| Crystal | Space group | Case | Theory | Remark | Result |
|---|---|---|---|---|---|
| GaP | - | Ta incorporated on the Ga sublattice, total magnetic moment 0 μB for q = +2 and 1 μB for q = +1 | HISS | such values missed their lab check | free-to-bound emission linewidth at 0 K (electron capture in charge state +2) 0.16 eV |
| rhombohedral perovskite AlLaO$_3$ | - | Mn incorporated on the Al sublattice, total magnetic moment 3 μB for q = +1 and 4 μB for q = 0 | r²SCAN | a lower electronic state was found; such values missed their lab check | FWHM at 0 K of the luminescence from hole capture by a centre of charge 0 0.54 eV |
| 4H-SiC | - | complex formed by vanadium incorporated on the Si sublattice and a Si vacancy defect, h and k Si sites, moment 0 μB for q = +1 and 1 μB for q = 0, metastable structure for q = +1 | r²SCAN | the same atoms are lower as another defect; the spin is unsure; may be a broken-symmetry spin state; one charge would lose its carrier to a band; such values missed their lab check | free-to-bound emission linewidth at 0 K (electron capture in charge state +1) 0.35 eV |
| monoclinic ZrO$_2$ | P2$_1$/c | As incorporated on the O sublattice, O site with Zr coordination number 3 and average bond distance 2.09 Å, supercell moment 0 μB for charge +5, 1 μB for charge +4, metastable atomic arrangement for charge +4 | HSE | it has rearranged away from the named sites; one charge is never the lowest (negative U); the host also self-traps holes; such values missed their lab check | FWHM at 0 K of the luminescence from hole capture by a centre of charge +4 0.52 eV |
| cubic In$_2$O$_3$ | - | Tc incorporated on the In sublattice, In site with O coordination number 6 and average bond distance 2.19 Å, supercell moment 2 μB for charge +2, 3 μB for charge +1, metastable atomic arrangement for charge +1 | DD-r²SCAN | the host also self-traps holes; such values missed their lab check | FWHM at 0 K of the luminescence from hole capture by a centre of charge +1 0.49 eV |
| GaN | - | complex formed by Cd incorporated on the Ga sublattice and a Ga vacancy defect, total magnetic moment 2 μB for q = -2 and 1 μB for q = -3 | DD-r²SCAN | the pair isn't bound at some charges; such values missed their lab check | free-to-bound emission linewidth at 0 K (electron capture in charge state -2) 0.43 eV; FWHM at 0 K of the luminescence from hole capture by a centre of charge -3 0.37 eV |
| α-quartz SiO$_2$ | P3$_2$21 | complex formed by Zr incorporated on the Si sublattice and interstitial H, total magnetic moment 0 μB for q = +1 and 1 μB for q = 0 | r²SCAN | one charge is never the lowest (negative U); such values missed their lab check | FWHM at 0 K of the luminescence from hole capture by a centre of charge 0 0.63 eV |
| ZrSiO4 | I41/amd | F on O's site, net spin 1 μB at charge 0 and 0 μB at charge -1, in a metastable form at charge 0 | r²SCAN | one charge is never the lowest (negative U); such values missed their lab check | FWHM at 0 K of the luminescence from hole capture by a centre of charge -1 0.73 eV |